First-principles data

1. O_i near the o-Hf0.5Zr0.5O2(100)/a-SiO2 interface, located 1.2 Å inside the amorphous SiO2 layer from interface 1, coordinated by 1 O + 1 Si at charge +2 and by 1 Hf + 1 Si at charge -2: TASK (remark: one site in one model; shallow levels aren't counted; includes a wider rearrangement of the stack; the defect moves or rebonds away from this site; its depth differs with its charge) equilibrium defect charge state for EF at the orthorhombic Hf0.5Zr0.5O2 VBM 1 e, q_stable at EF = E_CBM of orthorhombic Hf0.5Zr0.5O2 -2 e
2. interstitial O near the interface of orthorhombic Hf0.5Zr0.5O2(100) on amorphous Al2O3, 2.4 Å into the amorphous Al2O3 from interface 1, bonded to 4 Al at charge 0, bonded to 3 Al at charge -2: r2SCAN meta-GGA (remark: one site in one model; shallow levels aren't counted) equilibrium defect charge state for EF at the orthorhombic Hf0.5Zr0.5O2 VBM 0.00 e, q_stable at EF = E_CBM of orthorhombic Hf0.5Zr0.5O2 -2 e